First-principles data

- clean W(110), reaction Ru(tmm)(CO)3 → C7H5O3Ru* + H* (by C-H scission; Ru(tmm)(CO)3 = tricarbonyl(trimethylenemethane)ruthenium) at a full inhibitor layer of 3-hexyne (bound by hexyne → C6H9* + ½ H2; 3.4 per nm²), less one molecule per cell,, 1.48 nm² cell: r2SCAN+rVV10 d_TS(C–H), reacting atoms 1.47 Å, d_TS(H–W), reacting atoms 2.73 Å, d_TS(C–W), reacting atoms 2.19 Å
- AbA-BaB-AbA polytype of 3-layer MoS2, sites lettered from the bottom, anions in capitals: optB86b-vdW (remark: not checked against measurements) interlayer gap d between layers 1 and 2 from the bottom, measured between facing atomic planes 3.058 Å, interlayer gap d between layers 2 and 3 from the bottom, measured between facing atomic planes 3.058 Å
- bare amorphous InGaZnO4, reaction MoO2Cl2 → MoO2Cl* + Cl* (dissociative adsorption), 1.16 nm² cell: transition-state theory on RPBE//r2SCAN+rVV10 (remark: r2SCAN+rVV10 missed its lab check on barriers; one patch of a glass that a learned potential made) log10 k for the surface reaction of the adsorbed reactant (k in s⁻¹, 100 °C) 6.7, log10 k for the surface reaction of the adsorbed reactant (k in s⁻¹, 200 °C) 8.1, log10 k for the surface reaction of the adsorbed reactant (k in s⁻¹, 300 °C) 9.0, log10 k for the surface reaction of the adsorbed reactant (k in s⁻¹, 400 °C) 9.6
- silicon dioxide, recoiling Si atom, α-quartz structure, bonded to 4 O, 180-atom cell at 0 K, kicked about 3° off the line of one of its bonds, towards that neighbour, 3° from pointing at a bonded neighbour, 109° from the c axis, on a line that passes 0.1 Å from the O atom 1.6 Å ahead, one trajectory after a recoil of 29.7 eV: RPBE on r2SCAN geometries (remark: not checked against measurements) maximum potential energy along the trajectory relative to the perfect crystal 19.77 eV
- O-transfer step from adsorbed CHCHO to the Cu(111) surface, CHCHO* → C2H2* + O*: RPBE//rev-vdW-DF2 activation energy from the adsorbed reactant 1.86 eV
- gaseous TiCpBr3: PBE0-D3(BJ) permanent dipole moment 4.30 D, E_HOMO -7.57 eV, calculated HOMO-LUMO separation 4.60 eV, zero point energy 232.5 kJ/mol, standard absolute molar entropy, 298 K 456 J/(mol K), harmonic wavenumber of the strongest infrared band 850 cm⁻¹
- zinc blende boron phosphide, Ta dopant on a B site (TaB), charge +2, Ta relaxed off the site, no free-carrier scattering, 1e20 defects/cm³, 300 K, relaxation-time approximation: r2SCAN + T-matrix and Boltzmann transport (remark: this method missed its lab check on dopants that give free carriers) phonon frequency at 50% thermal conductivity accumulation 6.1 THz, phonon mean free path Λ corresponding to a normalized cumulative thermal conductivity of 50% 58 nm
- NH3(a) → NH2(a) + H(a) on NiAl(110)-Al/Ni: harmonic transition-state theory on RPBE//rev-vdW-DF2 200 °C forward rate constant, log10(k/s⁻¹) 0.9, 300 °C forward rate constant, log10(k/s⁻¹) 2.9, 400 °C forward rate constant, log10(k/s⁻¹) 4.3, log10 k_b (s⁻¹ per site, unit coverages) at 300 °C 5.6, common logarithm of the reaction probability per molecule striking the surface from the gas at 300 °C -8.7